Simulation summary

With GGA-PBEsol, we obtain for Sb_4 on unpassivated Si(100) p(2×2) (buckled-dimer reconstruction) (most stable configuration found, no reaction with the surface) (remark: the same calculation in r2SCAN+rVV10 missed its lab check; the intact adatom is only metastable) a binding energy per atom relative to isolated adatoms (positive = bound) of 0.48 eV and an energy cost of splitting off one atom as an isolated adatom of 1.24 eV.
With RPBE, we obtain for a 3-atom Mg cluster on TiN(111) capped by 1 ML F occupying the N sites of the following layer (most stable configuration found, no reaction with the surface) (remark: the same calculation in r2SCAN+rVV10 missed its lab check; an idealized termination) a binding energy per atom relative to isolated adatoms (positive = bound) of 0.30 eV, an energy cost of splitting off one atom as an isolated adatom of 0.52 eV, an energy per atom relative to the bulk metal of 1.01 eV and an average binding energy per atom of the supported cluster, free-atom reference (positive = bound) of 0.33 eV.
Calculations on a 4-atom Pt nanocluster on a single-layer 1T-PtSe2 nanosheet (most stable configuration found, no reaction with the surface) with HSE06+D3(BJ)//r2SCAN+rVV10 (remark: the same calculation in r2SCAN+rVV10 missed its lab check; rests on an intact structure that is metastable against reacting with the surface) yield a binding energy per atom relative to isolated adatoms (positive = bound) of 0.86 eV, an average binding energy per atom of the supported cluster, free-atom reference (positive = bound) of 3.77 eV and an energy to split into supported clusters of 2 and 2 atoms of 2.03 eV.
Calculations on a 6-atom gold nucleus on the clean InP(110) surface (most stable configuration found, no reaction with the surface) with r2SCAN+rVV10 (remark: this method missed its lab check; rests on an intact structure that is metastable against reacting with the surface; the flat form isn't level) yield a binding energy per atom relative to isolated adatoms (positive = bound) of 0.64 eV, an energy per atom relative to the bulk metal of 0.56 eV, an average binding energy per atom of the supported cluster, free-atom reference (positive = bound) of 3.26 eV, an energy to split into supported clusters of 4 and 2 atoms of 0.41 eV and an energy to split into supported clusters of 3 and 3 atoms of 0.62 eV.
Calculations on a 2-atom palladium nucleus on the clean RuO2(110) surface (most stable configuration found, no reaction with the surface) with r2SCAN+rVV10 (remark: this method missed its lab check; the slab's magnetism may be an artefact) yield a binding energy per atom relative to isolated adatoms (positive = bound) of 0.30 eV, an energy cost of splitting off one atom as an isolated adatom of 0.60 eV and an average binding energy per atom of the supported cluster, free-atom reference (positive = bound) of 2.91 eV.
Calculations on a 2-atom Sn cluster on bare β-Si3N4(0001) (lowest form found, unreacted with the surface) with GGA-PBEsol (remark: the same calculation in r2SCAN+rVV10 missed its lab check; the surface is metastable, as it has a lower form) yield a binding energy per atom relative to isolated adatoms (positive = bound) of 0.23 eV and an energy cost of splitting off one atom as an isolated adatom of 0.45 eV.
With rev-vdW-DF2, we obtain for a 6-atom In cluster on α-cristobalite SiO2(101) with 2.4 OSiMe3 and 2.4 OH per nm² (lowest form found, unreacted with the surface) (remark: the same calculation in r2SCAN+rVV10 missed its lab check; an atom lies within the surface; may include a change of the surface itself; includes the cost of raising sunken adatoms to the surface) a binding energy per atom relative to isolated adatoms (positive = bound) of 1.04 eV.
With r2SCAN+rVV10, we obtain for a 6-atom Nb cluster on bare Ge(100), with buckled dimers (p(2×2)) (lowest form found, unreacted with the surface) (remark: this method missed its lab check; may include a change of the surface itself; an atom lies within the surface; a larger cell may hold a lower, longer shape; rests on an intact structure that is metastable against reacting with the surface) a binding energy per atom relative to isolated adatoms (positive = bound) of 0.11 eV, an energy cost of splitting off one atom as an isolated adatom of -0.04 eV, an energy per atom relative to the bulk metal of 0.94 eV, an average binding energy per atom of the supported cluster, free-atom reference (positive = bound) of 5.82 eV, an energy to split into supported clusters of 4 and 2 atoms of -0.04 eV and an energy to split into supported clusters of 3 and 3 atoms of 0.60 eV.